Calculated properties

Task: estimate the DFT-r2SCAN result for Ca8PtN4 (space group F-43m) (at 300 K).
Answer: 100 × F_cubic/F_harmonic at classical thermal displacements 17, four-phonon percentage of the total scattering rate of heat-carrying phonons 4 and percentage contribution of tunneling to thermal conductivity 30

Q: What does DFT-r2SCAN give for ZnMg31O32 (space group Pm-3m, cubic)?
A: The specific isochoric heat capacity c_v at T = 298 K is 0.883 J/g·K.

Q: What does DFT-r2SCAN give for AgLaBaO3 (space group P21/m, monoclinic)?
A: The average phonon frequency of the Ag atoms is 102 1/cm, the average phonon frequency of the Ba atoms is 95 1/cm, the average phonon frequency of the La atoms is 130 1/cm and the average phonon frequency of the O atoms is 330 1/cm.

Task: estimate the HSE06+SOC result for hole-type charge carriers in ordered BeTe0.5Se0.5 (space group P-4m2, tetragonal).
Answer: 600 K Seebeck coefficient when doped to 1e+18 carriers per cubic centimeter 505 μV/K, 600 K Seebeck coefficient when doped to 1e+19 carriers per cubic centimeter 315 μV/K, 600 K Seebeck coefficient when doped to 1e+20 carriers per cubic centimeter 164 μV/K and 600 K Seebeck coefficient when doped to 1e+21 carriers per cubic centimeter 65 μV/K

Q: What does r²SCAN+U give for BaCu4VO17P4 (space group P4212, tetragonal)?
A: The net magnetic moment μ is 0.0 μ_B/atom.

Task: estimate the DFT-r2SCAN result for Fe2MgSr4O6S2 (space group P-4m2, tetragonal) (T/K = 300).
Answer: lattice thermal conductivity κ_L 4.6 W/(m K), lattice thermal conductivity without isotope scattering 4.6 W/(m K), phonon thermal conductivity for a grain size of 100 nm 3.4 W/(m K), phonon thermal diffusivity D_ph 2.1 mm²/s, heat capacity at constant volume (C_v) 2.20 MJ/(m³ K) and heat-capacity-weighted anharmonic linewidth-to-frequency ratio in percent 2.3

Task: estimate the r²SCAN+SOC result for HgCdS2 (space group P3m1) (remark: The undoped crystal's own electrons and holes change the coefficient by 10 μV/K or more up to 10¹⁸ per cm³ at 600 K and up to 10¹⁹ at 900 K, and the second set's often at heavier doping and lower temperature too. Those values, of which some even have their sign reversed, hang on the gap, and on giving electrons and holes the same relaxation time. r2SCAN usually makes a gap too narrow. HSE06 gives these bands a gap of 1.17 eV).
Answer: S (undoped, τ ∝ 1/DOS, 600 K) -443 μV/K and S (undoped, τ ∝ 1/DOS, 900 K) -283 μV/K

Task: estimate the DFT-r2SCAN result for CuBa2F6 (space group Cmce, orthorhombic).
Answer: rms atomic displacement of barium per Cartesian direction at 0 K 0.039 Å, rms atomic displacement of copper per Cartesian direction at 0 K 0.043 Å and rms atomic displacement of fluorine per Cartesian direction at 0 K 0.070 Å

Task: estimate the DFT-r2SCAN result for BaP10 (space group Cmc21, orthorhombic) (T/K = 600).
Answer: lattice thermal conductivity κ_L 1.2 W/(m K), lattice thermal conductivity without isotope scattering 1.2 W/(m K), phonon thermal conductivity for a grain size of 100 nm 1.1 W/(m K), phonon thermal diffusivity D_ph 0.71 mm²/s, heat capacity at constant volume (C_v) 1.73 MJ/(m³ K) and heat-capacity-weighted anharmonic linewidth-to-frequency ratio in percent 3.0

Task: estimate the DFT-r2SCAN result for BiLuO3 (space group R-3, rhombohedral).
Answer: highest polar LO phonon frequency 608 1/cm

Q: What does DFT-r2SCAN give for NbCuO3F (space group P-1, triclinic)?
A: The rms atomic displacement of copper per Cartesian direction at 0 K is 0.043 Å, the rms atomic displacement of niobium per Cartesian direction at 0 K is 0.032 Å, the rms atomic displacement of oxygen per Cartesian direction at 0 K is 0.059 Å and the rms atomic displacement of fluorine per Cartesian direction at 0 K is 0.062 Å.

Task: estimate the HSE06+SOC result for hole-type charge carriers in HfGeSe (space group P4/nmm, tetragonal).
Answer: 900 K Seebeck coefficient when doped to 1e+18 carriers per cubic centimeter 23 μV/K, 900 K Seebeck coefficient when doped to 1e+19 carriers per cubic centimeter 24 μV/K, 900 K Seebeck coefficient when doped to 1e+20 carriers per cubic centimeter 35 μV/K and 900 K Seebeck coefficient when doped to 1e+21 carriers per cubic centimeter 67 μV/K